Simulation summary

Calculations on the point defect Cu_{Al} in ordered In0.25Al0.75As (P-43m, no. 215) (ordered alloy) with HSE06 yield a distance from the Cu atom to its nearest neighbour, As (charge 0) of 2.42 Å, a displacement of the Cu atom from the lattice site (charge 0) of 0.03 Å, a distance from the Cu atom to its nearest neighbour, As (charge -1) of 2.42 Å, a displacement of the Cu atom from the lattice site (charge -1) of 0.01 Å, a distance from the Cu atom to its nearest neighbour, As (charge -2) of 2.41 Å and a displacement of the Cu atom from the lattice site (charge -2) of 0.01 Å.